{"compound": "In_5/m-HfO2(-111) with 2.3 terminal OH/nm² and 2.3 bridging OH/nm²", "system": "energetically preferred flat adsorption geometry", "method": "r²SCAN+rVV10", "remark": "the flat form isn't level", "shortest In-In distance within the cluster [Å]": 2.89, "shortest distance to a surface O atom [Å]": 2.33, "net Bader charge on the cluster [e]": 0.67, "net Hirshfeld spin moment on the cluster [μB]": 0.6, "adhesion energy against the free cluster frozen in this shape (positive if bound) [eV]": 2.82}
{"compound": "β-Si3N4", "space_group": "P63/m", "system": "Hf on Si's site, charge -2, no free-carrier scattering, 1e20 defects/cm³, 300 K, relaxation-time approximation", "method": "r²SCAN + T-matrix and Boltzmann transport", "remark": "this method missed its lab check on dopants that give free carriers; the defect's scattering is probably a little low; this method makes the pure crystal's conductivity far too high", "phonon frequency (below which 50% of the heat is carried) [THz]": 2.6, "phonon mean free path (below which 50% of the heat is carried) [nm]": 83}
{"compound": "tetragonal α-cristobalite SiO2(101) with a surface OCH3 coverage of 4.9 per nm²", "system": "one impact of a neutral 25 eV Ar atom, incident along the normal, on a line that passes 2.00 Å from H 1.9 Å above the top and 1.51 Å from H 0.6 Å above the top, slab at 0 K", "method": "r²SCAN+rVV10 on r²SCAN geometries", "remark": "not checked against measurements; one trajectory, not a mean", "lasting energy change (of the relaxed slab holding the Ar and whatever left it, at rest, over the untouched slab and the free projectile) [eV]": 2.03}
{"compound": "alpha-alumina", "space_group": "R-3c", "system": "C_Al–Hf_Al complex, ground-state structure at each charge state q", "method": "HSE", "remark": "not checked against measurements", "relaxation volume (charge +2, Fermi level at the valence band top) [Å³]": 13.2, "relaxation volume (charge +2, Fermi level at the conduction band bottom) [Å³]": 29.7, "slope of the formation energy with tensile biaxial strain in the (001) plane (charge +2, Fermi level at the valence band top) [meV/%]": -95, "slope of the formation energy with tensile strain under uniaxial stress along [100] (charge +2, Fermi level at the valence band top) [meV/%]": -33}
{"compound": "reaction AlH3(N(CH3)3)* → AlH3* + N(CH3)3* on Al-terminated Al3Ta(110) precovered with 5.7 I per nm²", "system": "slab cell with a surface area of 1.4 nm²", "method": "r²SCAN+rVV10//rev-vdW-DF2", "remark": "the same calculation in rev-vdW-DF2 missed its lab check on clean surfaces' barriers; the layer rearranges into a higher form than its reference, and a lower one may exist; an adsorbed state may be short-lived; the surface itself rearranges; only an estimate, as no saddle converged", "activation barrier from the adsorbed reactant [eV]": 1.30}
{"compound": "wurtzite aluminum nitride", "system": "Sr_Al, charge 0, spin 1/2, about Cs symmetry, nucleus: N with 4 Al at 1.85 to 1.90 Å, 2.73 Å from the atom with the most spin, mean of 2 alike", "method": "HSE", "principal ¹⁴N hyperfine value (smallest in size) [MHz]": 1.03, "principal ¹⁴N hyperfine value (middle in size) [MHz]": 1.04, "principal ¹⁴N hyperfine value (largest in size) [MHz]": 10.3, "core-polarization part of the isotropic ¹⁴N hyperfine coupling [MHz]": -2.92}
{"compound": "bare buckled-dimer Si(100)-p(2×2) surface", "system": "band of the antisymmetric C-H stretch of CH3 bonded to N (mixed with the antisymmetric C-H stretch of CH3 bonded to C; the higher in wavenumber of 2 such; 6 modes per cell) at the reacting site after the step Hf(NEtMe)4 → Hf(NEtMe)3* + NEtMe*, 1.2 nm² per periodic cell", "method": "r²SCAN+rVV10", "remark": "not checked against measurements; the product may have lower forms", "infrared intensity (per cell, field normal to the surface) [km/mol]": 12}
{"compound": "gallium nitride", "space_group": "P6_3mc", "system": "Ga primary knock-on atom (PKA), one trajectory in a 192-atom wurtzite supercell at 0 K, primary knock-on atom bound to 4 N and given 74 eV of kinetic energy, impulse approx. 3° from [11-20] and 33° from aiming at a bonded neighbour, launch line offset 0.2 Å from the Ga atom 3.2 Å ahead", "method": "HSE06 on r²SCAN geometries", "remark": "not checked against measurements", "energy stored in the relaxed damage [eV]": 7.98}
{"compound": "CHCOH on Ir(100)", "method": "optB88-vdW//rev-vdW-DF2", "remark": "the same calculation in rev-vdW-DF2 missed its lab check on binding energies", "harmonic free energy of adsorption at 10 Pa (200 °C) [eV]": -2.83, "harmonic free energy of adsorption at 10 Pa (300 °C) [eV]": -2.55, "harmonic free energy of adsorption at 10 Pa (400 °C) [eV]": -2.26}
{"compound": "titanium diboride", "space_group": "P6/mmm", "system": "vacancy-mediated migration of chromium, substitutional on the Ti site, paired with a Ti vacancy, chemical potentials limited by the elemental phases or spontaneous vacancy formation, competing compounds neglected", "method": "PBEsol on r²SCAN geometries", "remark": "the same calculation in r2SCAN missed its lab check; may not be converged with the cell's size; diffusion in real samples may be far faster", "activation energy of diffusion with equilibrium vacancies (Ti-rich) [eV]": 11.06, "activation energy of diffusion with equilibrium vacancies (B-rich) [eV]": 7.67}
{"compound": "amorphous In-Zn oxide (In:Zn = 1:1)", "system": "H atom (of a hydroxyl; nearest O at 0.987 and 1.90 Å; its O has Zn at 2.07 Å (which has 4 O), Zn at 2.07 Å (4 O), Zn at 2.07 Å (4 O)) at interstitial H (charge +1; as a hydroxyl; nearest metals Zn at 2.3 Å, Zn at 2.3 Å, Zn at 2.6 Å, Zn at 2.9 Å and In at 3.0 Å)", "method": "LAK on r²SCAN geometries", "remark": "such values missed their lab check, which had only other elements; a learned potential made the glass", "quadrupole coupling C_Q of ²H [MHz]": 0.229, "field-gradient asymmetry η": 0.09}
{"compound": "cubic indium oxide", "system": "Ga_In–Mo_In complex, charge +2, spin 1/2, on the In site with 6 O at a mean 2.19 Å and the In site with 6 O at a mean 2.19 Å, about C1 symmetry, nucleus: In with 6 O at 2.15 to 2.35 Å, 3.36 Å from the atom with the most spin", "method": "HSE", "remark": "the isotropic part lacks core polarization", "isotropic ¹¹⁵In hyperfine coupling a [MHz]": 65.8, "axial ¹¹⁵In hyperfine coupling b (A∥ = a + 2b) [MHz]": 0.88}
{"compound": "amorphous-phase Si4O5N2", "system": "reaction Si-N + HCl → Si-Cl + H-N of one molecule with one Si-N bond, one site chosen for a low-lying product: 1.84 Å bond, attacked Si with 3 O and 1 N neighbors, leaving N with 3 Si neighbors, angles to the bond 110° and 142°", "method": "r²SCAN+rVV10", "remark": "a learned potential made the glass", "zero-point correction to the energy of the molecule beside the bond before it reacts (relative to the free gas and the empty glass) [eV]": 0.09, "zero-point correction to the transition-state energy (relative to the free gas and the empty glass) [eV]": 0.05, "zero-point correction to the reaction energy (from the free gas and the empty glass) [eV]": 0.19}
{"compound": "diamond (carbon)", "system": "Be_C–Ge_C complex, charge -1, spin 1/2, about C3v symmetry, nucleus: Ge with 3 C at 1.80 Å and 1 Be at 1.88 Å, part of the defect and with the most spin", "method": "HSE", "remark": "the isotropic part lacks core polarization", "isotropic ⁷³Ge hyperfine coupling a [MHz]": -286, "axial ⁷³Ge hyperfine coupling b (A∥ = a + 2b) [MHz]": -26.4}
{"compound": "a-In–Ga–Zn–O with cation ratio In:Ga:Zn = 1:3:6", "system": "O atom (bonded to 1 Ga and 3 Zn at 1.84 to 2.14 Å), defect-free, melt-quenched sample 7", "method": "r²SCAN with semicore states", "remark": "such values missed their lab check; a learned potential made the glass", "quadrupole coupling C_Q of ¹⁷O [MHz]": -2.27}
{"compound": "bare Co(0001)", "system": "band of the Co-S stretch of S bonded to C and three Co (mixed with the skeletal bend at S bonded to C and three Co; skeletal bend at Co bonded to 9 Co and S; the higher in wavenumber of 2 such; one mode per cell) at the reacting site after the step EtSH → SEt* + H* (EtSH dissociates at a bond to H), 0.8 nm² cell", "method": "rev-vdW-DF2", "remark": "not checked against measurements; the product may have lower forms", "infrared intensity (per cell, field normal to the surface) [km/mol]": 0.0}